Crystal  Space group  System  Functional  Remark  Result
MgPdGa(101̄0) surface  No. 189  film 21.3 angstroms in thickness  vdW-DF-cx  -  work function φ 4.02 eV
ZrTi₄Ir(010) surface  No. 12  film 6.7 angstroms in thickness  PET-OMat-S (machine-learned potential)  -  surface energy σ 1.65 J/m²
chalcopyrite AgGaSe₂  -  tellurium-on-gallium substitution, Te doping level: 25%  DFT-r2SCAN  -  cell spin magnetic moment 1 μB; largest single-site spin moment (m_max) 0.290 μB
Ga₃AlBAs₅  No. 44  -  DFT-PBEsol  -  CBM effective mass 0.09 m₀
La₂Ir₂Au  No. 10  -  DFT-PBEsol  -  mean density of states in a window of roughly ±0.4 eV centred on EF 0.625 states/eV per atom; Voigt–Reuss–Hill shear modulus 22.31 GPa; E_VRH 62.36 GPa; Hill-averaged Poisson ratio 0.397; polycrystalline P-wave velocity 3.234 km/s; shear sound speed (polycrystalline) 1.334 km/s
Sn₄GeS₅Se₅  No. 8  -  PET-OMat-S (machine-learned potential)  doubtful: it includes the strain energy of another functional's geometry  formation enthalpy -0.28 eV/atom
Y₃Sc₇  -  slab cut parallel to the (100) plane, approximately 8 Å thick, {110} in cubic notation  DFT-HSE06  -  work function φ 3.16 eV
CaZnP(110) surface  No. 12  film 7.4 angstroms in thickness  HSEsol  -  theoretical band gap Eg 0.25 eV
BaLaPd₂P₂(112̄0) surface  No. 164  film 8.4 angstroms in thickness  DFT-HSE06  -  theoretical band gap Eg 0.00 eV
Pd₂Ni₃GeSi₃  No. 38  neutral silicon-on-palladium antisite defect, 36-atom host supercell  HISS  -  mean density of states in a window of roughly ±0.4 eV centred on EF 0.257 states/eV per atom
V₄AlSe₈  No. 216  neutral boron interstitial, 26-atom host supercell  DFT-PBEsol  -  mean density of states in a window of roughly ±0.4 eV centred on EF 0.404 states/eV per atom; DOS spin polarization near EF 13.29 %; cell spin magnetic moment 4.929 μB; largest single-site spin moment (m_max) 1.048 μB
Ta6V7  R-3m  (10-11) surface, 4.3 Å film  DFT-r2SCAN  -  mean distance to the closest neighbouring atom 2.474 Å; height difference between the highest and lowest nuclei in the film 2.956 Å; minimum atomic pair distance r_min 2.296 Å
AuZn₅(101̄0) surface  No. 189  film 4.1 angstroms in thickness  vdW-DF2  -  mean density of states in a window of roughly ±0.2 eV centred on EF 0.383 states/eV per atom
Zr2Pt3Se10  P-3m1  neutral Se-on-Pt antisite (site 2 of 2), 45-atom cell, from the pure elements  PET-MAD-S 1.6 (machine-learned potential)  doubtful: it includes the strain energy of another functional's geometry  E_form 2.19 eV
Mg₂TiIn₃S₈  No. 166  bismuth-on-magnesium substitution, site fraction 1/4  WC  -  mean density of states in a window of roughly ±0.4 eV centred on EF 0.308 states/eV per atom; DOS spin polarization near EF 50.77 %; cell spin magnetic moment 2.403 μB; largest single-site spin moment (m_max) 0.891 μB
BaCuAs(110) surface  No. 109  film 7.8 angstroms in thickness  HISS  -  theoretical band gap Eg 1.24 eV